Computed values

Compound	Space group	System	Method	Remark	Result
hydrogen-terminated germanium (100)-(2×1) with one hydrogen atom at each end of every dimer	-	band of the bend of GeH bonded to three Ge (2 modes per cell) at the reacting site before the step Ge-H* + SiMe3(NMe2) → Ge-SiMe3* + HNMe2, 1.3 nm² cell	r2SCAN+rVV10	-	harmonic vibrational frequency of the band's lowest mode 552 cm-1; harmonic frequency ω of the band's highest-frequency mode 557 cm-1
CH<sub>3</sub>CHCH<sub>3</sub>_ads → CH<sub>3</sub>CCH<sub>3</sub>_ads + H_ads on aluminum-terminated Al<sub>3</sub>Ti(110)	-	-	r2SCAN+rVV10//rev-vdW-DF2	the same calculation in rev-vdW-DF2 missed its lab check	barrier height from the adsorbed reactant to the transition state 1.44 eV
amorphous InZnO_x (In/Zn = 2/1)	-	O atom (neighbours Zn at 1.95 Å (which has 4 O), In at 2.09 Å (6 O), In at 2.11 Å (6 O)), defect-free, quenched sample 2	r2SCAN	not checked against measurements; a learned potential made the glass	initial-state O 1s core-level binding energy shift relative to the O average in the defect-free film -0.50 eV
interstitial O in amorphous Ga-Zn oxide (Ga:Zn = 2:1)	-	at a site where it rests at charge 0 as a peroxide ion, with O bonded to Zn at 1.94 Å, Ga at 2.20 Å, and O bonded to Ga at 1.90 Å, Zn at 2.00 Å	HSE06	a learned potential made the glass; not checked against measurements, and a related check on crystals missed; the RPA puts such levels lower in energy; one site in one model	(-2/0) defect level below the bottom of the conduction band 1.28 eV
zinc blende InAs	F-43m	H on the As site, charge +2, H relaxed off the site, like an interstitial beside a vacancy, no free-carrier scattering, 1e20 defects/cm³	PBEsol (partly with r2SCAN force constants) + T-matrix and Boltzmann transport	the same calculation in r2SCAN missed its lab check on dopants that give free carriers; the host's gap nearly or wholly closes in this functional	LTC at room temperature with the defect modelled solely by its mass difference ΔM 18.0 W/(m·K)
ligand redistribution WCl<sub>5</sub>(g) + Si<sub>2</sub>H<sub>6</sub>(g) → WHCl<sub>4</sub>(g) + SiH<sub>3</sub>SiH<sub>2</sub>Cl(g)	-	-	ωB97X-D3(BJ)	-	newly formed W–H bond distance in product 1 1.68 Å; Mayer bond order between the newly bonded W and H atoms in the first product 0.93; Hirshfeld charge of W in the first product 0.49 e; length of the newly formed Si–Cl bond in the second product 2.06 Å; Si-Cl Mayer BO (bond formed, product 2) 1.11; Si Hirshfeld charge (reaction site, product 2) 0.25 e
Σ37 (743)[-111] symmetric tilt grain boundary in bcc Mo	-	-	PBEsol	the same calculation in r2SCAN missed its lab check; may depend on the cell's size	grain boundary energy per unit area 1.549 J/m²
α-cristobalite SiO2(101) with 4.9 single silanols per nm²	-	etch step (*O)Si(CH3)3 + HCl(g) → *OH + SiCl(CH3)3(g) (HCl breaking the last Si-O back bond), 1.63 nm² cell	HSE06-D3(BJ)//r2SCAN+rVV10 with a ωB97M-V cluster correction	r2SCAN+rVV10 missed its lab check on barriers	reaction barrier measured from the adsorbed initial state 1.13 eV; E<sub>TS</sub> (relative to separated reactants) 0.94 eV; backward activation energy E<sub>a</sub>,b (adsorbed products as reference) 1.13 eV; ΔE<sub>overall</sub> (maximum of later-state minus earlier-state energy, incl. desorption) 1.13 eV
MoF<sub>3</sub>* on Si-terminated Mo<sub>5</sub>Si<sub>3</sub>(110)	-	-	rev-vdW-DF2	this method missed its lab check	surface binding energy of the adsorbate, E<sub>b</sub> (negative if bound) -3.40 eV; formation energy, ΔE<sub>form</sub>, using solid Mo, HF gas and H<sub>2</sub> gas as references -1.89 eV
amorphous InGaZnO4 (cooled at 270 K/ps)	-	O atom (bonded to 2 In and 1 Zn; to 2 In and 2 Zn without the defect; 2.23 Å from the defect) at an O vacancy (charge +2; the missing O was bonded to 2 In and 2 Zn; nearest metals In at 2.4 Å, Zn at 2.4 Å, In at 2.4 Å, Zn at 2.5 Å and Zn at 3.2 Å)	HSE06 on r2SCAN geometries	such values missed their lab check; a learned potential made the glass	¹⁷O C_Q 4.85 MHz
rutile GeO<sub>2</sub>	P4<sub>2</sub>/mnm	Ga on the Ge site	r2SCAN	-	r<sub>min</sub>(Ga–O), charge state q = 0 1.89 Å; Ga dopant offset from the lattice site at q = 0 0.08 Å
gas-phase reaction SiF(OMe)3 → Si(OMe)3 + F	-	-	CCSD(T)//PBE0-D3(BJ)	-	ΔH<sub>diss</sub>(298 K) of the bond 688.7 kJ mol⁻¹